Computed values

HgZnTe2 in I-42d | DFT (r2SCAN) | formation energy -0.38 eV per atom
LiHg2AlSe4 in I-4, ε_biax = +3% in the (110) plane, all other strains zero | PET-MAD-S 1.6+D3(BJ) (machine-learned potential) | energy relative to the unstrained structure 14.19 meV/atom | mean biaxial stress (tension positive) 2.763 GPa